{"formula": "hydrogen-covered Si(001)-(2×1) surface, apart from the reaction site, with one germanium atom directly underneath that site", "case": "reaction SiH2Cl2(g) → SiH2Cl* + Cl* (dissociative adsorption) at the two atoms of one dimer (bare Si and bare Si), in-plane supercell area 2.36 nm²", "xc": "ωB97M-V//r2SCAN+rVV10", "remark": "r2SCAN+rVV10 missed its lab check on barriers", "transition-state energy relative to the adsorbed state [eV]": 0.13, "apparent activation energy (TS relative to the separated reactants) [eV]": -0.41, "reverse reaction barrier [eV]": 2.11, "maximum uphill energy along the reaction pathway, from any state to any later one [eV]": 0.13}